When HfO₂ with the monoclinic P21/c structure, Sr acceptors on 6.25% of the cation sublattice, O-site vacancies (3.12%) providing charge compensation (clamped to the polar phase's (001) plane at -2% biaxial strain, in its own lowest orientation, one quasi-random Hf30Sr2O62 cell) is calculated with r2SCAN+rVV10, the mean Bader net atomic charge on hafnium is 2.71 e.